DFT results

TiSiC2 (P3m1) | SevenNet-0 (machine-learned potential) (remark: without LO-TO splitting) | highest phonon wavenumber at q = 0 (without LO–TO splitting): 814 1/cm
YLuSe2F2 (R-3m) | DFT-PBE (remark: without LO-TO splitting) | highest phonon wavenumber at q = 0 (without LO–TO splitting): 414 1/cm
TlGaSTe (Pm) | PET-OMat-S (machine-learned potential) (remark: doubtful: it relaxed to a cell whose proportions differ from the given one's by over 8%; without LO-TO splitting) | highest phonon wavenumber at q = 0 (without LO–TO splitting): 303 1/cm
CuAu-ordered GaInSb2 | SevenNet-0+D3(BJ) (machine-learned potential) (remark: without LO-TO splitting) | highest phonon wavenumber at q = 0 (without LO–TO splitting): 184 1/cm